Simulation summary

formula & symmetry & theory & result \\
\hline
ordered In0.25Al0.75Se & R3m, rhombohedral & r2SCAN+rVV10 with independent particles and HSE06's gap, at long wavelengths & long-wave birefringence by independent particles 0.088; long-wave refractive index by independent particles 2.55 \\
TiPtSi & Pnma & r2SCAN & formation energy -1.07 eV per atom \\